Calculated properties

formula & symmetry & system & theory & remark & formation energy [eV per atom] \\
\hline
CrPt$_{6}$Mn & P4/mmm, no. 123 & - & PBEsol & - & -0.28 \\
ordered NaHgGe$_{0.5}$Sn$_{0.5}$ & P$\bar{6}$m2, no. 187 & - & BEEF-vdW & - & -0.01 \\
Be$_{2}$ZnSe$_{3}$ & Cc, no. 9 & - & r²SCAN & - & -0.90 \\
CsScO2 & R-3m & - & r²SCAN & doubtful: it includes the strain energy of another functional's geometry & -2.82 \\
PdAu$_{4}$Ag & F$\bar{4}$3m, no. 216 & - & PBEsol & - & 0.15 \\
Cr4RuIr4 & Imm2 & - & HSE06 & - & 0.48 \\
Ni$_{3}$GeSe$_{2}$ & P6$_{3}$/mmc, no. 194 & - & rev-vdW-DF2 & - & -0.23 \\
Y2CBrCl & Cm & Cm order & LDA & doubtful: it includes the strain energy of another functional's geometry & -1.73 \\
LuCuSSe & C2/m, no. 12 & - & PET-OMAD-S (machine-learned potential) & - & -1.19 \\
PdSnS$_{4}$ & P2/m, no. 10 & - & RPA@r²SCAN & doubtful: it includes the strain energy of another functional's geometry & -0.45 \\
C$_{6}$H$_{17}$PN$_{2}$O$_{5}$ & P$\bar{1}$, no. 2 & - & rVV10 & doubtful: the cell isn't fully relaxed & -0.60 \\
YTiAu6 & P1 & P1 order with 67% unlike pairs & SG4 & doubtful: it includes the strain energy of another functional's geometry & -0.51 \\
InGa$_{5}$AsP$_{5}$ & P3m1, no. 156 & - & LDA & doubtful: it includes the strain energy of another functional's geometry & -0.32 \\
BeCuGaSe$_{3}$ & Cc, no. 9 & - & PBEsol & - & -0.55 \\
V$_{5}$W$_{3}$Pd$_{4}$ & I4mm, no. 107 & I4mm ordered phase, 33% dissimilar pairs & HSE06 & doubtful: it includes the strain energy of another functional's geometry & -0.12 \\
TaCo & Pnma, no. 62 & - & PET-OMat-S (machine-learned potential) & - & -0.25 \\
ScHfCu$_{4}$Ga$_{2}$ & P4/mmm, no. 123 & - & LDA & doubtful: it relaxed to a cell whose proportions differ from the given one's by over 8% & -0.16 \\
Rh8Fe & I4/mmm & - & r²SCAN & doubtful: it includes the strain energy of another functional's geometry & -0.01 \\
SrMg2Zn2 & I4/mmm & - & r²SCAN & - & -0.18 \\
HfSn$_{2}$PtSe$_{8}$ & P2/m, no. 10 & - & r²SCAN+rVV10 & doubtful: it includes the strain energy of another functional's geometry & -0.68 \\
ordered HgSnAs$_{0.5}$Sb$_{1.5}$ & C2, no. 5 & - & LDA & - & -0.01 \\
Na$_{2}$H$_{4}$InO$_{4}$F & P4/nmm, no. 129 & - & LDA & doubtful: it includes the strain energy of another functional's geometry & -1.65 \\
Hf2NbWC4 & C2/m & - & LAK & doubtful: it includes the strain energy of another functional's geometry & -0.65 \\
LuScO$_{3}$ & R3c, no. 161 & - & PBEsol & - & -3.59 \\